Calculated properties

- Ga3AlP4 in P-43m, Ge on P's site, an ordered alloy: DD-RSH-CAM (remark: this method missed its lab check) upper limit of the stable charge-state range 1 e, lowest stable net charge -1 e
- wurtzite cadmium selenide, selenium-site iodine: DD-RSH-CAM (remark: this method missed its lab check) upper limit of the stable charge-state range 1 e, lowest stable net charge 0.00 e
- ordered Ga0.875Al0.125As in F-43m, arsenic-site fluorine, site 16e of an ordered alloy, neighbours 1×Al and 3×Ga, ⟨d⟩ = 2.45 Å: HSE06 (remark: a further charge may be stable) upper limit of the stable charge-state range 2 e, lowest stable net charge 0.00 e
- ordered Mg0.25Zn0.75Se in P-43m, magnesium-site phosphorus, alloy with ordered site occupancies: r2SCAN with HSE06 band edges (remark: a further charge may be stable) upper limit of the stable charge-state range 3 e, lowest stable net charge -1 e
- ordered In0.25Al0.75P in P-43m, aluminum-site iron, alloy with ordered site occupancies: HSE06 (remark: this method missed its lab check) upper limit of the stable charge-state range 0.00 e, lowest stable net charge -1 e
- ordered GeSe0.25S0.75 in P-1, gold interstitial, alloy with ordered site occupancies: DD-RSH-CAM (remark: a lower state may be missing; this method missed its lab check) upper limit of the stable charge-state range 1 e, lowest stable net charge -1 e
- HfZrO4 in P-1, Sc on Hf's site, an ordered alloy: r2SCAN with HSE06 band edges (remark: a further charge may be stable; this method missed its lab check) upper limit of the stable charge-state range 1 e, lowest stable net charge -1 e
- ordered In0.5Al0.5P in P-4m2, phosphorus-site nitrogen: HSE06 (remark: a charge may not be stable) upper limit of the stable charge-state range 0.00 e, lowest stable net charge -1 e
- hafnium silicate in I41/amd, argon interstitial: r2SCAN with HSE06 band edges (remark: the carriers may be the host's own; a lower state may be missing; the guest may have taken a host atom's site) upper limit of the stable charge-state range 2 e
- ordered In0.25Al0.75As in P-43m, arsenic-site selenium, alloy with ordered site occupancies: DD-RSH-CAM (remark: this method missed its lab check) upper limit of the stable charge-state range 1 e, lowest stable net charge 0.00 e
- MgAl2O4 spinel in Fd-3m, Zr on Al's site: DD-RSH-CAM (remark: this method missed its lab check) upper limit of the stable charge-state range 1 e, lowest stable net charge -2 e